| compound | symmetry | system | theory | remark | specific surface energy [J m⁻²] |
|---|---|---|---|---|---|
| Pd16B3 | C2/c | (111) surface | r²SCAN | - | 1.62 |
| Cs2Ni(CN)4 | I4/mcm | (111) surface, no spin | r²SCAN | - | 0.14 |
| Cu₂SrSi(101̄3) surface | P6₃/mmc | - | r²SCAN | - | 1.03 |
| Al₂W₃Si₄(201̄) surface | C2 | - | r²SCAN | - | 2.25 |
| Mo₁₀Rb₃N₁₅(100) surface | Amm2 | - | r²SCAN | - | 0.49 |
| GaCo₃Fe₂(0001) surface | P3̄m1 | - | r²SCAN | - | 2.52 |
| Bi₄Sr₉Ba₃I₄Br₈(100) surface | P4/mmm | - | r²SCAN | - | 0.26 |
| Rh₂LaSi₂(001) surface | I4/mmm | terminated at a different atomic plane | r²SCAN | - | 1.43 |
| Cs2NbI4F2 | I4/mmm | (213) surface | r2SCAN+rVV10 | - | 0.15 |
| MnV₂Zr₃Ge₃(001) surface | Pmmn | - | r²SCAN | - | 1.90 |
| In₂SrP₂(101̄0) surface | P6₃/mmc | - | r2SCAN+rVV10 | - | 0.84 |
| Ga₂Li₃N₃(101̄2) surface | P3m1 | - | r²SCAN | - | 1.44 |
| NiLu₂Si₆(001) surface | C2/m | non-spin-polarized | r²SCAN | - | 1.78 |
| NbNiB | Cmcm | (170) surface, no spin | r²SCAN | - | 3.08 |
| NaLuSiO4 | Pnma | (001) surface | r²SCAN | may be polar | 1.41 |
| Cd₄Ag₁₅O₂₀(100) surface | P4/m | - | r²SCAN | - | 0.53 |